Li2Sb (P-62c): calculated and measured properties

Lattice constant c: expt.: 6.527 Å (Mg2Ga type, X-ray diffraction) | calculated: DFT-r2SCAN 6.624 Å